{"formula": "(102) CuYOSe surface", "sg": "P4/nmm, no. 129", "xc": "r2SCAN+rVV10", "surface energy [J/m2]": 0.86}
{"formula": "10 µm of 2H-AlGaN2, doped to 2e15 cm⁻³", "xc": "Golden-rule ionisation rates on PBE orbitals with energies corrected to HSE06", "holes' ionisation threshold [eV]": 5.57}
{"formula": "Pd4Nd8PbBa3O20", "sg": "Pc, no. 7", "xc": "r2SCAN", "formation energy [eV/atom]": -2.76}
{"formula": "NbZrN2", "sg": "R-3m, no. 166", "xc": "r2SCAN", "density [g/cm³]": 7.76, "cohesive energy [eV/atom]": 6.95, "states at Fermi level [per eV per atom]": 0.35}
{"formula": "SiO2: α-quartz with 2 B and 3 O added, in charge state −2, structure 186583", "xc": "Our DFT code (PBEsol)", "energy from the start [eV]": -1.36}
{"formula": "(0001) Sn2Zr3C2 surface", "sg": "P-3m1, no. 164", "xc": "PET-MAD (on structures that it relaxed, not DFT)", "barrier to splitting gaseous H2 by a learned potential, which relaxed the structures [eV]": 0.58, "barrier to splitting adsorbed H2 by a learned potential, which relaxed the structures [eV]": 0.77}
{"formula": "Se dopant in Al18Ga30N48 under an applied strain of +2%", "xc": "HSE (32% exact exchange)", "energy over the unstrained binaries [meV per cation]": 14}
{"formula": "MgZrAl2", "sg": "P4/mmm", "xc": "r2SCAN", "density [g/cm³]": 3.84, "energy above competing phases [meV/atom]": 53, "cohesive energy [eV/atom]": 4.05, "states at Fermi level [per eV per atom]": 0.27}
{"formula": "ScWC2", "sg": "R-3m", "xc": "r2SCAN", "density [g/cm³]": 9.46, "energy above competing phases [meV/atom]": -18, "cohesive energy [eV/atom]": 7.28, "states at Fermi level [per eV per atom]": 0.40}
{"formula": "Nb-doped WS2 (10^20.7 cm⁻³) grown at 1050 °C with an anion share of 0.87", "xc": "VASP (PBEsol with hybrid band edges)", "remark": "an upper limit", "log10 of the compensating charge per cm³": 12}
{"formula": "BaCN2", "sg": "Pnnm", "case": "(101) surface", "xc": "r2SCAN+rVV10", "surface energy [J/m2]": 0.44}
{"formula": "(103) chalcopyrite FeCuS2 surface", "xc": "r2SCAN+rVV10", "remark": "may be polar", "surface energy [J/m2]": 0.96}
{"formula": "(102) AgPtBa2 surface", "sg": "P21/m, no. 11", "xc": "r2SCAN", "work function [eV]": 2.50}
{"formula": "VRb3O4", "sg": "P21/m, no. 11", "xc": "r2SCAN", "net magnetic moment [μB/atom]": 0.00}
{"formula": "CuGa2", "sg": "Fm-3m", "xc": "r2SCAN", "formation energy [eV/atom]": -0.10}
{"formula": "10^16 cm⁻³ B-doped silicon grown at a temperature of 1200 °C", "xc": "VASP (PBEsol)", "remark": "an upper limit", "log10 of the compensating charge per cm³": 12}